DFT results

PBE predicts that the (11-20) VMnN₂ surface in R-3m (4.3 Å thick film) has a mean density of states in a window of roughly ±0.2 eV centred on E_F of 0.610 states/eV per atom and a spin polarisation near the Fermi level of 2.14 %. PBEsol gives NaLiTa2O6 in R3 a cell volume per atom of 12.0 Å³/atom.